{"formula": "rhombohedral AlLaO3", "sg": "R-3c, no. 167", "case": "cobalt dopant on an aluminum site, in its lowest form at each charge", "xc": "DD-r²SCAN", "remark": "rough, as the host's stress is far from linear; the supercell may bias an open shell's anisotropy; a doubtful electronic state; not checked against measurements", "rate of change of the formation energy with equibiaxial tensile strain in (001), charge +1, Fermi level at the top of the valence band [meV/%]": 9, "rate of change of formation energy with axial tensile strain, stress applied along [100] only, charge +1, electron chemical potential at the valence band maximum [meV/%]": 2}
{"formula": "HfZrO4", "sg": "Pc", "case": "La on Zr's site next to Ti on Hf's site, an ordered alloy, in its lowest form at each charge", "xc": "r²SCAN", "remark": "the supercell may bias an open shell's anisotropy; not checked against measurements", "rate of change of the formation energy with equibiaxial tensile strain in (001), charge -2, Fermi level at the top of the valence band [meV/%]": -206, "rate of change of formation energy with axial tensile strain, stress applied along [100] only, charge -2, electron chemical potential at the valence band maximum [meV/%]": -21}
{"formula": "alpha-Al2O3", "sg": "R-3c, no. 167", "case": "complex of a carbon dopant on an oxygen site and a calcium dopant on an aluminum site, in its lowest form at each charge", "xc": "r²SCAN", "remark": "the pair may not be bound; the supercell may bias an open shell's anisotropy; not checked against measurements", "rate of change of the formation energy with equibiaxial tensile strain in (001), charge -2, Fermi level at the top of the valence band [meV/%]": -758, "minimum ∂E_form/∂ε over orientations, uniaxial tension along [100] with lateral relaxation, charge state -2, Fermi level at E_v [meV/%]": -280, "max ∂E_form/∂ε for [100] uniaxial stress, tension positive, maximum taken over orientations, charge state q = -2, ε_F = VBM [meV/%]": -257}
{"formula": "sinoite (Si2N2O)", "case": "complex of a boron dopant on a silicon site and a carbon dopant on a nitrogen site, in its lowest form at each charge", "xc": "r²SCAN", "remark": "the supercell may bias an open shell's anisotropy; not checked against measurements", "rate of change of the formation energy with equibiaxial tensile strain in (001), charge -1, Fermi level at the top of the valence band [meV/%]": 38, "rate of change of formation energy with axial tensile strain, stress applied along [100] only, charge -1, electron chemical potential at the valence band maximum [meV/%]": 16}
{"formula": "baddeleyite-type HfO2", "case": "complex of a barium dopant on a hafnium site and a tantalum dopant on a hafnium site, in its lowest form at each charge", "xc": "r²SCAN", "remark": "the supercell may bias an open shell's anisotropy; not checked against measurements", "rate of change of the formation energy with equibiaxial tensile strain in (001), charge -2, Fermi level at the top of the valence band [meV/%]": -399, "rate of change of formation energy with axial tensile strain, stress applied along [100] only, charge -2, electron chemical potential at the valence band maximum [meV/%]": -192}
{"formula": "HfSiO4", "sg": "I41/amd", "case": "P on Si's site next to Ti on Hf's site, in its lowest form at each charge", "xc": "r²SCAN", "remark": "the supercell may bias an open shell's anisotropy; not checked against measurements", "rate of change of the formation energy with equibiaxial tensile strain in (001), charge -1, Fermi level at the top of the valence band [meV/%]": -68, "minimum ∂E_form/∂ε over orientations, uniaxial tension along [100] with lateral relaxation, charge state -1, Fermi level at E_v [meV/%]": -42, "max ∂E_form/∂ε for [100] uniaxial stress, tension positive, maximum taken over orientations, charge state q = -1, ε_F = VBM [meV/%]": -23}
{"formula": "low quartz (SiO2)", "case": "complex of a carbon dopant on an oxygen site and a zirconium dopant on a silicon site, in its lowest form at each charge", "xc": "HSE", "remark": "depends on the cell's size; not checked against measurements", "rate of change of the formation energy with equibiaxial tensile strain in (001), charge +2, Fermi level at the top of the valence band [meV/%]": -57, "minimum ∂E_form/∂ε over orientations, uniaxial tension along [100] with lateral relaxation, charge state +2, Fermi level at E_v [meV/%]": -129, "max ∂E_form/∂ε for [100] uniaxial stress, tension positive, maximum taken over orientations, charge state q = +2, ε_F = VBM [meV/%]": 65}
{"formula": "β-Ga2O3", "case": "complex of an iron dopant on a gallium site and a zinc dopant on a gallium site, in its lowest form at each charge", "xc": "HSE", "remark": "the spin is unsure; the supercell may bias an open shell's anisotropy; not checked against measurements", "rate of change of the formation energy with equibiaxial tensile strain in (001), charge +1, Fermi level at the top of the valence band [meV/%]": 35, "rate of change of formation energy with axial tensile strain, stress applied along [100] only, charge +1, electron chemical potential at the valence band maximum [meV/%]": 23}
{"formula": "MgO", "sg": "Fm-3m", "case": "F on O's site next to Sc on Mg's site, in its lowest form at each charge", "xc": "HSE", "remark": "the supercell may bias an open shell's anisotropy; not checked against measurements", "min. slope of formation energy vs. (001) biaxial tensile strain across orientational variants of the defect, q = +1, E_F = VBM [meV/%]": -134, "largest (most positive) strain derivative of the formation energy among defect orientations, (001) biaxial tension, charge state +1, Fermi level at the valence band maximum [meV/%]": -88, "minimum ∂E_form/∂ε over orientations, uniaxial tension along [110] with lateral relaxation, charge state +1, Fermi level at E_v [meV/%]": -64, "max ∂E_form/∂ε for [110] uniaxial stress, tension positive, maximum taken over orientations, charge state q = +1, ε_F = VBM [meV/%]": -42}
{"formula": "rutile SnO2", "sg": "P42/mnm, no. 136", "case": "molybdenum dopant on a tin site, in its lowest form at each charge", "xc": "r²SCAN", "remark": "the supercell may bias an open shell's anisotropy; not checked against measurements", "dE_f/dε for biaxial strain in the (001) plane, tension positive, q = 0 [meV/%]": 36, "formation energy change per unit tensile strain under [100] uniaxial stress, defect charge 0 [meV/%]": 7}